Computed values

Crystal  Symmetry  Case  experiment  Method  Remark  Result
Ge2MoO6  C2/c  -  -  r2SCAN+U  -  bulk modulus 81 GPa
BaMgTe2 (barium magnesium telluride)  Pnma, #62  -  -  RPBE  +1.09 eV on another face  adsorption energy of H by RPBE 1.33 eV
Ca3AlSb3 (calcium aluminum antimonide)  Pnma, #62  -  band gap = 0.65 eV, density = 4.14 g/cm³ (theoretical density from unit cell)  hybrid DFT (HSE06)  -  computed least direct gap 0.81 eV; computed band gap with spin-orbit coupling 0.60 eV; density 4.09 g/cm³; energy above competing phases -16 meV/atom
NbRh2  Cmmm  interstitial He  -  DFT (r2SCAN)  -  change of the cell's net moment with one He atom added 0.00 μB